formula	space group	functional	result
Sc-Ti-Mo compound ScTiMo₄	F4̄3m, no. 216	r²SCAN	electrical resistivity at 300 K 18.5 μΩ·cm
Ti4GaGeN2	P-6m2	r²SCAN	basal-plane ρe-ph at 300 K 20.79 μΩ·cm; phonon-induced electrical resistivity in the c direction at 300 K 46.03 μΩ·cm; electron-phonon coupling constant λ 0.370; mean free path le of conduction electrons at 300 K 5.824 nm